When holes in Sc2VO4(AsO4) (space group I-4m2) is calculated with r2SCAN + spin-orbit coupling, the maximum S²σ/τ at 300 K is 10 ×10¹⁰ W/(m K² s), the maximum S²σ/τ at 600 K is 30 ×10¹⁰ W/(m K² s) and the maximum S²σ/τ at 900 K is 43 ×10¹⁰ W/(m K² s).
We ran HSE06 + spin-orbit coupling on hole transport in Mg2InTaO6 (space group R3) and found that its maximum S²σ/τ at 300 K is 21 ×10¹⁰ W/(m K² s), its maximum S²σ/τ at 600 K is 37 ×10¹⁰ W/(m K² s) and its maximum S²σ/τ at 900 K is 39 ×10¹⁰ W/(m K² s).